r²SCAN50 run on K4As3PH4 [P1, No. 1] (remark: doubtful: it includes the strain energy of another functional's geometry) finished: ΔE_mix vs. P1 KPH and P1 KAsH = 2.476 meV per atom